DFT results

* amorphous In-Ga-Zn oxide (In:Ga:Zn = 1:1:2), Ga atom (with a share of the trapped electrons; neighbours O at 1.85, 1.85 and 1.87 Å; nearest metal In at 2.56 Å; 2.82 Å from the defect) at interstitial H (charge -1; as a hydroxyl; nearest metals Ga at 2.5 Å, In at 2.7 Å, Ga at 2.8 Å, In at 3.0 Å and Zn at 3.1 Å): LAK ΔSCF on r²SCAN geometries (remark: not checked against measurements; a learned potential made the glass; the structure isn't a minimum in HSE06; metals trap two of the electrons, and in HSE06 such forms are almost never as stable as charge +1; includes a lasting rearrangement of the glass; without the cell's charged background, about 0.2 eV higher per unit of positive charge) Ga 2p core-level binding energy shift relative to the Ga average in the defect-free film -0.57 eV
* Cd–I pair (neutral atoms, isolated), spin-polarized (unrestricted), lowest state found: scalar-relativistic r²SCAN ⟨S²⟩ value at R = 0.8 Å 3.76, ⟨S²⟩ value at R = 0.9 Å 0.76, ⟨S²⟩ value at R = 1 Å 0.75, ⟨S²⟩ value at R = 1.1 Å 0.75, ⟨S²⟩ value at R = 1.2 Å 0.75, ⟨S²⟩ value at R = 1.3 Å 0.75
* titanium disilicide (TiSi₂) (Fddd, No. 70), titanium-site manganese, lattice parameters ordered a < b < c: r²SCAN (remark: not checked against measurements; it's magnetic in only some functionals) defect formation energy relative to the lowest-energy Mn site at the Ti-rich limit where a native defect becomes spontaneous 0.97 eV, defect formation energy relative to the lowest-energy Mn site at the Si-rich limit where a native defect becomes spontaneous 0.00 eV, formation energy relative to the most stable Mn site, at the midpoint of the chemical potential range 0.00 eV
* product complex for the gas-phase ligand-exchange reaction AlH(CH₃)₂ + Zn(C₂H₅)₂ → Al(C₂H₅)(CH₃)₂ + ZnH(C₂H₅), total electron spin 0: r²SCAN-D4//ωB97X-D3(BJ) (remark: not checked against measurements) enthalpy minus the summed enthalpies of the isolated reactants, all at 298 K -97.5 kJ mol⁻¹
* wurtzite gallium mononitride (P6₃mc, No. 186), gallium-site manganese, charge -1, spin 5/2, about C3v symmetry, nucleus: N with 3 Ga at 1.90 to 1.91 Å and 1 Mn at 2.07 Å, 2.07 Å from the atom with the most spin, mean of 3 alike: r²SCAN on HSE06 geometries C_Q(¹⁴N) -1.50 MHz, ∫(ρ↑ − ρ↓) dV over the atom's Voronoi cell 0.077 electrons
* CH₂CH₂CH₂CH₂CH₂ ring adsorbed on Mo(110): r²SCAN+rVV10//rev-vdW-DF2 (remark: the same calculation in rev-vdW-DF2 missed its lab check on binding energies) harmonic-oscillator adsorption free energy at 10 Pa, 200 °C 0.47 eV, harmonic-oscillator adsorption free energy at 10 Pa, 300 °C 0.71 eV, harmonic-oscillator adsorption free energy at 10 Pa, 400 °C 0.94 eV
* gas-phase dissociative ionization e⁻ + Mo(allyl)(CO)2 → Mo(allyl)(CO) + CO⁺ + 2 e⁻: B2GP-PLYP-D3(BJ)//ωB97X-D3(BJ) (remark: not checked against measurements; a ground state's spin is unsure; spin-contaminated) thermodynamic threshold energy at 0 K 15.95 eV
* freestanding HfO₂ membrane with (001) faces and 6 cation layers, derived from the polar oIII polymorph (Pca2_1), polar axis c, with 2 × (OH⁻ added on the positive face and H⁺ added on the negative face) per 26 Å² cell, faces named by its polarization as cut: PBEsol on r²SCAN+rVV10 geometries (remark: not checked against measurements; the film left that phase as it relaxed, and what it became depends on the search) surface excess energy per unit area relative to the parent crystal and gaseous H₂O at 0 K, averaged over both sides 0.255 J m⁻², formation energy relative to monoclinic P21/c bulk and gas-phase H₂O at 0 K 129.4 meV per cation
* monoclinic P21/c Hf₀.₅Zr₀.₅O₂ with 12.5% of the cation sites substituted by Mo and 6.25% left vacant for charge compensation, zero external stress, random alloy modelled by one Zr₁₄Hf₁₂Mo₄O₆₄ SQS: DFT-LDA (remark: not checked against measurements) smallest pseudocubic lattice constant 5.027 Å, intermediate axis length of the pseudocubic unit cell 5.134 Å, largest pseudocubic lattice parameter 5.234 Å
* Heusler LuCu₂In (Fm3̄m, No. 225), grain-boundary-free, perfectly rough surfaces (p = 0), orientationally averaged: r²SCAN + a Boltzmann size-effect model (remark: not checked against measurements; its bulk resistivity comes from a calculation that missed its lab check) resistivity at 295 K for a film thickness of 5 nm 27.8 μΩ cm, resistivity at 295 K for a film thickness of 10 nm 21.0 μΩ cm, resistivity at 295 K for a film thickness of 20 nm 17.3 μΩ cm, resistivity at 295 K for a film thickness of 50 nm 15.2 μΩ cm
* 4H-SiC (P63mc), Mo on C's site, 4H polytype, hexagonal (h) C site, charge +2, Mo relaxed off the site, like an interstitial beside a vacancy: HSE06 (partly with r²SCAN force constants) + T-matrix (remark: not checked against measurements; the defect's scattering is probably a little low; a weak resonance can come from the cell's size; from a small supercell, whose images affect the defect strongly) resonance frequency for phonon scattering 3.3 THz
* the reaction CH2C(O)CHC(CH2)O* → CH2C(O)CHC(CH)O* + H* on Ru(10-11): rev-vdW-DF2 (remark: this method missed its lab check) E_a from the adsorbed reactant 0.85 eV
* zinc blende SiGe, defect pair of silicon-site gallium and a silicon monovacancy, alloy with ordered site occupancy, spin-only moment 0 μ_B at charge state +1, 1 μ_B at charge state 0: r²SCAN (remark: the same atoms are lower as another defect; one charge would lose its carrier to a band; such barriers missed their lab check, and real ones can be far lower) Marcus barrier for conduction-band electron capture by the +1 charge state 2.35 eV, classical hole capture barrier at charge 0 from the configuration coordinate diagram 0.07 eV, Marcus barrier height for hole trapping at the defect with charge 0 0.07 eV
* freestanding Hf₀.₅Zr₀.₅O₂ membrane with (100) faces and 8 cation layers, derived from the polar oIII polymorph (Pca2_1), polar axis: c, cation order: alternating Hf/Zr planes, in-plane lattice: relaxed, areas: as cut, adsorbates: none, face labels: by as-cut polarization: r²SCAN+rVV10 (remark: this method missed its lab check; the film left that phase as it relaxed, and what it became depends on the search) interlayer relaxation between cation layers 1 and 2 relative to the bulk (numbered from the positive polar surface) -6.2 %, interlayer relaxation between cation layers 2 and 3 relative to the bulk (numbered from the positive polar surface) 4.2 %, interlayer relaxation between cation layers 3 and 4 relative to the bulk (numbered from the positive polar surface) -6.8 %, interlayer relaxation between cation layers 4 and 5 relative to the bulk (numbered from the positive polar surface) 3.8 %, interlayer relaxation between cation layers 5 and 6 relative to the bulk (numbered from the positive polar surface) -6.8 %, interlayer relaxation between cation layers 6 and 7 relative to the bulk (numbered from the positive polar surface) 4.2 %
* pentatitanium trisilicide (Ti₅Si₃) (P6₃/mcm, No. 193), Oᵢ diffusion: PBEsol on rescaled r²SCAN geometries (remark: not checked against measurements) classical migration barrier in the [001] direction (no zero-point correction) 2.61 eV, ZPE-corrected migration barrier in the [001] direction (ZPE from r2SCAN) 2.61 eV
* polar orthorhombic (Pca21) HfO2 with Mg on 3.12% of the cation sites and compensating vacancies on 1.56% of the O sites, (111) film at +1% biaxial strain, one quasi-random Hf31MgO63 cell, uniform polarization reversal with oxygen crossing the cation planes, through Pbcm: HSE06 on r²SCAN+rVV10 geometries (remark: not checked against measurements) polarization reversal barrier 190.7 meV per formula unit
* rutile magnesium difluoride (P4₂/mnm, No. 136), interstitial arsenic atom: HSE d_min(As–Mg), q = -2 2.45 Å, d_min(As–Mg), q = -3 2.39 Å
* the gas-phase ion-pair formation e⁻ + NbMe → Nb⁺ + CH3⁻ + e⁻: r²SCAN-D4//ωB97X-D3(BJ) (remark: not checked against measurements; an atom's spin-orbit lowering may be too small) thermodynamic threshold energy at 0 K 9.57 eV
* gas-phase dissociative ionization e⁻ + SiMeCl → SiMe + Cl⁺ + 2 e⁻: PBE0-D3(BJ)//ωB97X-D3(BJ) (remark: not checked against measurements) thermodynamic threshold energy at 0 K 17.46 eV
* bare NiSi(010), in the setting Pnma, whose b is the shortest axis, surface Ni atom (bonded to 4 Si, and to In of the adsorbate; level with the adsorbate-free surface's top heavy atom) beside reacted InCl3 (split into In (on Ni) and 3 × Cl (on Si)), coverage 0.89 per nm²: RPBE ΔSCF on r²SCAN+rVV10 geometries (remark: its lab check passed, but had no case like this; the thin slab distorts; the surface is metastable, as it has a lower form; its calibration, in a metal, may not carry over; other products may be lower) BE(Ni 2p3/2) relative to the Fermi edge with single-line experimental calibration 853.15 eV
* rock salt-type AlN:Y (8.33% of cations), zero external stress, random alloy modelled by one Al₄₄Y₄N₄₈ SQS: HSE06 on r²SCAN+rVV10 geometries (remark: the same calculation in r2SCAN+rVV10 missed its lab check) energy difference from the wurtzite phase, E − E_wurtzite 358.1 meV per formula unit
* SiMe2(NMe2)2 adsorbed on amorphous InGaZnO4 with 6.9 OH per nm², 0.86 intact molecules per nm²: rev-vdW-DF2//r²SCAN+rVV10 (remark: not checked against measurements; one small patch, and a learned potential made the glass; the surface is metastable, as it has a lower form; a bond of the surface opens) E_ads (negative for stable adsorption) -1.20 eV
* amorphous oxide of Ga and Zn in the atomic ratio 5:1, O atom (neighbours Ga at 1.90 Å (which has 6 O), Ga at 1.93 Å (5 O), Ga at 2.10 Å (6 O), Zn at 2.13 Å (4 O); 2.58 Å from the defect) at interstitial H (charge 0; as H on metal; nearest metals Zn at 1.8 Å, Zn at 2.3 Å, Ga at 2.5 Å, Ga at 2.9 Å and Ga at 3.1 Å): r²SCAN (remark: a learned potential made the glass; this form is never the stable one in HSE06) s-orbital spin population in the atom's PAW sphere 0.002 electrons, spin-up minus spin-down p occupancy of the atom's PAW sphere 0.058 electrons
* reaction chain-C6* → CCCC* + C2* on Si-terminated tetragonal MoSi2(112), chain-C6: a chain of bare carbon atoms: harmonic transition-state theory on RPBE//rev-vdW-DF2 log10 k_fwd (s⁻¹) at 200 °C -9.7, log10 k_fwd (s⁻¹) at 300 °C -5.5, log10 k_fwd (s⁻¹) at 400 °C -2.5, 300 °C reverse rate constant per site at unit coverages, log10(k/s⁻¹) 3.3
* gaseous ZrF4(AsH3): PBE0-D3(BJ) magnitude of the dipole moment 3.54 D, energy of the highest occupied molecular orbital -8.98 eV, calculated ΔE_HOMO-LUMO 7.98 eV, zero-point vibrational energy (ZPVE) 83.8 kJ mol⁻¹, standard-state entropy at 298 K 423 J/(mol K), strongest IR band position (harmonic) 660 cm⁻¹
* the reaction Al(CH3)3* → Al(CH3)2* + CH3* on Al/Ni-terminated NiAl(110) precovered with 7.5 CH3 per nm², 0.94 nm² cell: rev-vdW-DF2 (remark: this method missed its lab check on clean surfaces' barriers; the barrier may be too high, as the path starts above the reactants' lowest state; the saddle has no imaginary mode on a rigid slab) E_a from the adsorbed reactant 1.14 eV, transition-state level on the energy profile, with the gas-phase reactant as zero 0.55 eV
* clean α-Al₂O₃(0001) surface, C atom (bonded to O and Co; one of 2 alike) of intact adsorbed CoCp(CO)2, coverage 0.73 × 10¹⁴ cm⁻²: PBEsol ΔSCF on r²SCAN+rVV10 geometries (remark: not checked against measurements; less sure, as electrons probably drifted into a level that the hole pulls down) core-level C 1s binding-energy shift (relative to C bonded to O and Co in gaseous CoCp(CO)2) 0.41 eV
* polar o-Hf₀.₇₅Zr₀.₂₅O₂ with 3.12% of the cations replaced by Ba and 1.56% of the O sites left vacant as compensation, no applied stress, random alloy modelled by one Hf₂₃Zr₈BaO₆₃ SQS, single-domain, axis convention: 1 the longest axis, 3 parallel to P on the fluorite-referenced branch: r²SCAN (remark: not checked against measurements) stiffness coefficient C44 90 GPa, stiffness coefficient C55 83 GPa, stiffness coefficient C66 118 GPa
* bare W(110), reaction C2H5O* → C2H4 + OH* at a full inhibitor layer of ethanol (bound by EtOH → C2H5O* + ½ H2; 6.7 per nm²), 1.48 nm² cell: transition-state theory on r²SCAN+rVV10 (remark: this method missed its lab check on layers' densities and losses; with estimated vibrations) log10 of the forward-reaction A-factor (in 1/s) at 250 °C 13.6, log10(k_f/s⁻¹) at 250 °C 3.9
* the gas-phase reaction MgCp(NEtMe) → MgCp + NEtMe: a collision-limit estimate on CCSD(T)//PBE0-D3(BJ) (remark: not checked against measurements) log10 of the upper-bound first-order rate constant (s⁻¹) in the high-pressure limit at 200 °C -14.1, log10 of the upper-bound first-order rate constant (s⁻¹) in the high-pressure limit at 300 °C -8.5, log10 of the upper-bound first-order rate constant (s⁻¹) in the high-pressure limit at 400 °C -4.5
* trivalent germanium center back-bonded to three silicon atoms near the SiO₂/Si₀.₇₅Ge₀.₂₅(001) interface (relaxed Si₀.₇₅Ge₀.₂₅), 0.5 Å into the Si0.75Ge0.25 from interface 2, total charge 0, reaction: Ge• + H2 → Ge-H + H: r²SCAN+rVV10 (remark: one path at one site in one model; the released atom ends up bonded, not free; the reactants have a lower arrangement; the same calculation in HSE06 missed its lab check) forward activation energy 0.19 eV, reaction energy -0.69 eV
* adsorbed Mo(NH)(CO) on β-phase Mo₂N(001) with a mixed Mo–N termination: rev-vdW-DF2 length of the C–O bond in the adsorbed state 1.25 Å, length of the Mo–N bond in the adsorbed state 2.11 Å, length of the N–H bond in the adsorbed state 1.02 Å